First-principles data

Crystal  Symmetry  Case  Theory  Remark  Result
MoP  P6̄m2  (101̄1) cleavage, WC-type, cleaved between atomic layers 1.75 Å apart to give Mo- and P-terminated surfaces  r2SCAN  r2SCAN probably overstates the clean faces' magnetism  cleavage stress σ at an opening of 0.15 Å (unrelaxed) 21.9 GPa; cleavage stress σ at an opening of 0.3 Å (unrelaxed) 32.9 GPa; cleavage stress σ at an opening of 0.45 Å (unrelaxed) 36.7 GPa; cleavage stress σ at an opening of 0.5 Å (unrelaxed) 36.9 GPa; cleavage stress σ at an opening of 0.6 Å (unrelaxed) 36.1 GPa; cleavage stress σ at an opening of 0.8 Å (unrelaxed) 31.7 GPa
Mo₂C  Pbcn  Ta in solid solution, rich limits from the elemental reference phases or the onset of spontaneous vacancy formation, neglecting secondary compound phases  RPBE on r2SCAN geometries  not checked against measurements  activation energy for interstitial diffusion at equilibrium under Mo-rich conditions, referenced to the most stable site 7.55 eV; activation energy for interstitial diffusion at equilibrium under C-rich conditions, referenced to the most stable site 7.82 eV
Ge  Fd3̄m  90° Shockley partial dislocation with an Ti interstitial, Burgers vector 1/6⟨112⟩, line along ⟨110⟩, glide plane (111), core structure: glide set, with the double-period reconstruction, one defect per 16.1 Å of line  r2SCAN  -  distance between titanium and its closest atom in the bulk, charge +1 2.57 Å; Löwdin atomic charge on Ti in the bulk (q = +1) 0.62 e; m_Hirshfeld(Ti) in the bulk, q = +1 1.62 μ_B
bixbyite Y₂O₃  -  Ni on the Y site (NiY), Y site, CN = 6 (O), d_avg = 2.28 Å, M = 2 μB (q = -1), 1 μB (q = -2), metastable at q = -1  r2SCAN  such energies were too low in their lab check  vertical defect-to-conduction-band transition energy, initial charge -2 2.62 eV
conversion of adsorbed CH₃OH to adsorbed CH₃O plus adsorbed hydrogen on Rh(211) covered beforehand by 1.7 hfac per nm²  -  1.78 nm² cell, hfac: hexafluoroacetylacetonate  rev-vdW-DF2  the layer has a lower arrangement that the search missed; the search may have missed a lower arrangement of the layer  d(O–H) at the transition state for the bond being cleaved 1.40 Å; ν_imag of the transition state (magnitude, slab frozen) 943 1/cm; net Bader charge on the adsorbate in the activated complex -0.15 e; ΔE_ZPE‡ for the forward reaction -0.23 eV
non-crystalline In–Ga–Zn oxide with [In]:[Ga]:[Zn] = 2:1:2  -  O atom (neighbours In at 2.09 Å (which has 4 O), In at 2.12 Å (5 O), Zn at 2.17 Å (4 O), In at 2.18 Å (5 O); 2.32 Å from the defect) at an O vacancy (charge +2; the missing O was bonded to 2 In, 1 Ga and 1 Zn; nearest metals Ga at 2.1 Å, Zn at 2.4 Å, In at 2.4 Å, In at 2.7 Å and Ga at 3.0 Å)  LAK on r2SCAN geometries  such values missed their lab check; a learned potential made the glass; includes a lasting rearrangement of the glass  ¹⁷O quadrupole coupling constant (C_Q) 1.27 MHz; ηQ 0.78
GaF3(01-12) at its fivefold site  -  reaction Ga(dmae)3* → Ga vacancy + Ga(dmae)3(g) (dmae = 2-dimethylaminoethoxide) at a top Ga atom (originally bonded to 5 F), 2.01 nm² cell  HSE06-D3(BJ)//r2SCAN+rVV10  not checked against measurements; a state may be metastable  desorption energy of the etching product 5.76 eV
a-Ga-Zn-O (cation ratio Ga:Zn = 5:1)  -  O atom (neighbours Ga at 1.85 Å (which has 5 O), Ga at 1.86 Å (5 O), Zn at 1.99 Å (4 O)), melt-quench model no. 1, without defects, 1 eV smearing, energy calibration from the experimental ZnO peak position  r2SCAN with a full core hole  such values missed their lab check; a learned potential made the glass  E_onset (O K-edge, σ = 0.25 Mb) 532.47 eV; O K-edge absorption centroid position in the 528–548 eV window 538.98 eV; O K-edge XANES peak energy (peak 1 of 3) 534.9 eV; energy of the 2nd of 3 peaks in the O K-edge XANES 539.2 eV; oxygen K-edge NEXAFS peak position (3rd peak out of 3) 543.7 eV
otherwise H-covered AlN(0001)  -  reaction AlCl3(g) + NH2* → NH(AlCl2)* + HCl(g) (exchange with a surface group; the two bonds swap partners) at a surface Al atom, H on three top atoms in four, a neighbouring Al bears H, 1.00 nm² cell  r2SCAN+rVV10  the surface rearranged as it relaxed  interatomic distance of the newly created Al-N bond in the reaction product 1.76 Å
AlMo₃  Pm3̄n  freestanding (100) thin film (t = 1.42 nm), 11-layer slab, Al/Mo-terminated on both sides  PBEsol on rescaled r2SCAN geometries  -  density of states at the Fermi level 0.591 states/(eV atom)
p(2×1)-O/Mo(110) (0.5 ML, threefold hollow)  -  C atom (bonded to 2 H, N and C; one of 4 alike) of intact adsorbed Hf(NEtMe)4, adsorption density 0.55 nm⁻²  PBEsol ΔSCF on r2SCAN+rVV10 geometries  its lab check passed, but had no case like this; at best metastable, as a reacted form is lower  C 1s binding energy (referenced to the Fermi level, calibrated to one measured line) 284.85 eV
β-Ga₂O₃  -  Nb on the Ga site (NbGa), gallium site having 6 oxygen neighbours, mean distance 2.00 Å, excess of spin-up over spin-down worth 0 μB at charge +2 and 1 μB at charge +1  HISS  the host also self-traps holes; such values missed their lab check  luminescence band width at 0 K for capture of a hole by the defect with charge +1 0.58 eV
N on O's site with added F near the interface of amorphous Al2O3 on amorphous InGaZnO4  -  2.5 Å into the amorphous InGaZnO4 from interface 1  TASK  one site in one model; a metastable level in HSE06; includes a wider rearrangement of the stack; an unsure charge correction; the same calculation in HSE06 missed its lab check  (+4/+3) charge transition level above the a-InGaZnO₄ VBM 1.39 eV; (-1/-2) charge transition level above the a-InGaZnO₄ VBM 1.10 eV
(001)-oriented polar orthorhombic Hf₀.₅Zr₀.₅O₂ (space group Pca2_1) between short-circuited (110)-oriented molybdenum electrodes  -  8 cation planes thick, ordered alloy, bcc Mo strained to fit the film, abrupt single-domain model, polarization counted from cubic fluorite, with Al in place of the metal of the electrode's first plane at its top interface, polarized toward the top interface, at the interface that the polarization points away from  r2SCAN+rVV10  not checked against measurements  number of contacts from film Zr to electrode Mo, normalized by interface area 13.9 per nm²; shortest distance from a film zirconium atom to an electrode molybdenum atom 2.94 Å; mean interfacial bond length between film Zr and electrode Mo 3.38 Å
CaO  Fm-3m  in tension along [111], other stresses relaxed  r2SCAN  -  lateral strain normal to both the tensile axis and [11̄0] at 1% elongation -0.2 %; lateral strain normal to both the tensile axis and [11̄0] at 2.5% elongation -0.5 %; lateral strain normal to both the tensile axis and [11̄0] at 5% elongation -0.9 %; lateral strain normal to both the tensile axis and [11̄0] at 7.5% elongation -1.3 %; lateral strain normal to both the tensile axis and [11̄0] at 10% elongation -1.5 %; lateral strain normal to both the tensile axis and [11̄0] at 12.5% elongation -1.7 %
2×1-reconstructed Si(100) slab with both atoms of every dimer singly H-terminated  -  C atom (in C5H12CuNO; bonded to 3 H and C) of the adsorbed product of the step Si-H* + Cu(dmap)2 → Si-Cu(dmap)* + Hdmap (dmap = 1-dimethylamino-2-propoxo), adsorption density 0.85 nm⁻²  r2SCAN+rVV10  the product may have lower forms  internuclear distance of the carbon-hydrogen bond 1.09 Å; internuclear distance of the carbon-carbon bond 1.53 Å; height relative to the topmost heavy atom of the surface before adsorption 3.6 Å